Hf15ReC16 (Im-3m, no. 229)
functional: r2SCAN
computed band gap: 0.00 eV

Na3Ge3TaSi2O14 (P1, no. 1)
functional: r2SCAN
density: 4.39 g/cm³
energy above competing phases: 35 meV/atom
cohesive energy: 5.52 eV/atom

LiNiIn2 (Fm-3m), (210) surface, no spin
functional: r²SCAN+rVV10
work function: 3.55 eV

Zr2TiTe2 (I4/mmm)
functional: r²SCAN+rVV10
computed band gap: 0.00 eV

Ti20S21 (Imm2, no. 44)
functional: r²SCAN+rVV10
energy of formation: -1.66 eV/atom

Sc2SiO5 (Pnnm, no. 58)
functional: HSEsol
net moment: 0.00 μB/atom

BaPaTaO6 (P312, no. 149)
functional: DD-r²SCANH with spin-orbit coupling
computed band gap: 6.20 eV

SrCa3N2F2(100) surface (P-4m2, no. 115)
functional: r2SCAN
remark: from the mean of two faces 0.5 eV apart; about 0.6 eV less on a face of like energy
semilocal electron affinity: 0.79 eV
semilocal ionisation energy: 2.24 eV

Ba4Ta6O19 (I23, no. 197)
functional: r2SCAN
energy of formation: -3.25 eV/atom

Zr15Ag2Hg2Sb (P42/m)
functional: r²SCAN+rVV10
bulk modulus: 112 GPa

Ag4GaTa3O12 (R-3, no. 148)
functional: r2SCAN
shear modulus: 83 GPa
Young's modulus: 219 GPa

RbTaSe2 (P63/mmc, no. 194)
functional: DD-r²SCANH with spin-orbit coupling
computed band gap: 1.19 eV

RbBa6SrBi3Te3(21-31) surface (R3, no. 146)
functional: r²SCAN+rVV10
remark: may be polar
surface energy: 0.62 J/m2

Dy2Mg2NiCuBi4(10-116) surface (R3m, no. 160)
functional: r2SCAN
remark: on the first side of (1 0 −1 16), next to Ni
barrier to splitting adsorbed H2 in r2SCAN: 0.03 eV
transition-state energy for splitting H2 in r2SCAN: -0.63 eV

Hf5Au2B8 (P-3m1, no. 164)
functional: PBEsol
energy of formation: -0.92 eV/atom

Ga2S3 (I-4, no. 82)
functional: r²SCAN+rVV10, without spin-orbit coupling, at 300 K
density-of-states mass of the electrons: 0.30 mₑ
density-of-states mass of the holes: 14.72 mₑ

Zr4Co7Sn4 (P-43m, no. 215)
functional: r2SCAN
computed band gap: 0.00 eV

Pt4AgAu (Cm, no. 8)
functional: r2SCAN
energy of formation: 0.00 eV/atom

Co2VF6 (P42/mnm, no. 136), element: Co
functional: r²SCAN+U+V (U and V by linear response)
largest moment of an atom by r2SCAN+U+V: 2.66 μB

Zn2Sn2AsP3(40-1) surface (C2, no. 5)
functional: r2SCAN
surface energy: 0.85 J/m2

LiZr2N3 (C2/c), (131) surface
functional: r2SCAN
surface energy: 1.25 J/m2

Cu2CdHfS4 (P-42m)
functional: r2SCAN
density: 5.06 g/cm³
energy above competing phases: 150 meV/atom
cohesive energy: 4.20 eV/atom

AgCuMgSiTe3Se (Pc, no. 7)
functional: r²SCAN+rVV10
density: 5.19 g/cm³
cohesive energy: 3.40 eV/atom

Ti7TcO16 (C2/c, no. 15)
functional: HSE06
computed band gap: 2.48 eV